DFT results

| formula | space group | case | experiment | theory | remark | result |
|---|---|---|---|---|---|---|
| Na5Pr4Si4O16F | I-4, #82 | praseodymium-site zirconium | - | r2SCAN with HSE06 band edges | further charges may be stable | emission linewidth at 300 K for hole capture by the 0 charge state 0.75 eV |
| zirconium(IV) pyrophosphate | Pnnm, #58 | zirconium-site niobium | - | r2SCAN with HSE06 band edges | The perfect crystal gains by a distortion that a defect or a carrier set off in another calculation, so it is probably unstable at 0 K, and these numbers are for the undistorted form | number of unpaired electrons per defect of charge +1 0.00; number of unpaired electrons per defect of charge 0 1; number of unpaired electrons per defect of charge -1 2 |
| strontium thioaluminate | Fddd, #70 | strontium self-interstitial | - | r2SCAN with HSE06 band edges | further charges may be stable | number of unpaired electrons per defect of charge +2 0.00; number of unpaired electrons per defect of charge +1 1 |
| cinnabar (mercury(II) sulfide) | P3_221, #154 | (10-10) face, outermost layer a half-occupied layer of S, subsurface Hg, from the bulk band edges | HgS (phase not stated): ionisation energy 5.9 eV (photoelectric threshold) | DFT-HSE06 | - | ionization energy 6.4 eV |
| NaPO3 | P-1 | interstitial Cu | - | DFT-HSE06 | - | double donor level (1+/2+) above Ev 1.62 eV; double donor level (1+/2+) below Ec 5.58 eV; transition level (1-/1+) above Ev 5.06 eV; transition level (1-/1+) below Ec 2.14 eV |
| Ca2Ge3O8 (110) | C2/m, #12 | outermost layer O, subsurface O and CaGe | - | DFT-r2SCAN | - | occupied surface-state energy referenced to the valence band top 0.24 eV; mean tensile surface stress (τ11 + τ22)/2 2.7 N/m |
| calcium tantalum oxynitride (100) | Pmc2_1, #26 | outermost layer CaO, subsurface O, from the bulk band edges | - | DFT-HSE06 | - | EA 0.8 eV |
| K2AgAs3Se6 | P2_1/c, #14 | interstitial hydrogen atom | - | r2SCAN+rVV10 with HSE06 band edges | - | transition level (1-/1+) above Ev 0.90 eV; transition level (1-/1+) below Ec 1.24 eV |
| BaSc2Si3O10 | P2_1/m, #11 | scandium-site zirconium | - | r2SCAN with HSE06 band edges | - | zero-phonon line energy E_ZPL for capture of a hole by the defect with charge 0 5.43 eV; relaxation energy for hole capture in charge state 0 1.23 eV; avg. phonon energy (h⁺ capture at q = 0) 70 meV; lower limit on the Huang–Rhys factor for hole capture by a center of charge 0 17.4; crossing-point barrier for nonradiative multiphonon hole capture by the center in charge state 0 3.61 eV; emission peak energy for radiative hole capture in charge state 0 4.21 eV |
| trisilicon tetranitride | - | diffusion of interstitial aluminum, β-phase, +1 charge state | - | RPA+ on HSE06's orbitals | this method missed its lab check | migration barrier along [0 0 1] 0.43 eV |
| vanadium oxymonochloride | Pmmn, #59 | - | - | DFT-HSE06 | - | calculated electronic band gap of a single layer 3.07 eV |
| α-lanthanum scandium borate (10-2) | - | outermost layer a half-occupied layer of B4O12, subsurface LaSc3 | - | DFT-r2SCAN | - | occupied surface-state energy referenced to the valence band top 0.76 eV; unoccupied surface-state position below the conduction band edge 0.38 eV; mean tensile surface stress (τ11 + τ22)/2 0.6 N/m |
| bixbyite diindium trioxide | - | complex formed by an interstitial fluorine atom and an interstitial fluorine atom | - | DFT-r2SCAN | F_i–F_i(0) can rearrange into a lower defect; F_i–F_i can rearrange into a lower defect | acceptor level (1-/0) above Ev 0.21 eV |
| TiTa3N4 | Pm-3m | (111) surface, ending in 4 N over TiTa3 and, on the other side, ending in TiTa3 over 4 N | - | DFT-r2SCAN | - | averaged surface energy E_surf 2.13 J/m2; mean tensile surface stress τ (in-plane average) 1.1 N/m |
| Zr2NiAl3 | R-3m | (0001) surface, ending in Zr over Ni | - | DFT-r2SCAN | - | work function φ 3.5 eV |
| Zn5SeS4 | I-4m2, #119 | sulfur self-interstitial | - | r2SCAN with HSE06 band edges | - | donor level (0/1+) above Ev 0.53 eV; donor level (0/1+) below Ec 2.51 eV; transition level (2-/0) above Ev 2.93 eV; transition level (2-/0) below Ec 0.11 eV |
| Ca2HfO4 | Pbam, #55 | interstitial hydrogen atom | - | r2SCAN with HSE06 band edges | - | transition level (1-/1+) above Ev 3.46 eV; transition level (1-/1+) below Ec 2.00 eV |
| Mn2CoSn | Imm2, #44 | neutral vacant tin site, Sn-rich growth conditions | - | DFT-r2SCAN | ends as Co on Sn's site beside a vacancy of Co | E_f (unrelaxed) 1.95 eV; change in total magnetic moment 0.6 μ_B |
| monoclinic HfO2 | P21/c | O vacancy, site 4e at 0.43 0.17 0.66 | - | r2SCAN with HSE06 band edges | further charges may be stable | double donor level (1+/2+) above Ev 3.54 eV; double donor level (1+/2+) below Ec 2.15 eV; donor level (0/1+) above Ev 4.08 eV; donor level (0/1+) below Ec 1.61 eV; acceptor level (1-/0) above Ev 5.28 eV; acceptor level (1-/0) below Ec 0.41 eV |
| sodium chromate(VI) | Cmcm, #63 | (010) face, outermost layer a half-occupied layer of O, subsurface Na, from the bulk band edges | - | DFT-r2SCAN | - | ionization energy 7.4 eV |
| (Co0.25Rh0.75)2MnGe | Fm-3m, #225 | random solid solution | - | DFT-r2SCAN | - | mean abs. μ_spin in Co spheres 1.48 μ_B; mean abs. μ_spin in Rh spheres 0.42 μ_B; mean abs. μ_spin in Mn spheres 3.69 μ_B |
| ZrNi4As2 | P42/mnm | (110) surface, ending in 2 Ni over Ni2As | - | DFT-r2SCAN | - | work function φ 4.4 eV |
| Zn8TeSe7 | F-43m | F on Te's site | - | r2SCAN with HSE06 band edges | - | transition level (1-/1+) above Ev 1.76 eV; transition level (1-/1+) below Ec 0.37 eV |
| MnNi6Ge (001) | P4/mmm, #123 | outermost layer MnNi2Ge, subsurface 4 Ni and, on the other side, outermost layer 4 Ni, subsurface MnNi2Ge | - | DFT-r2SCAN | - | averaged surface energy E_surf 2.30 J/m2; mean tensile surface stress τ (in-plane average) 2.0 N/m |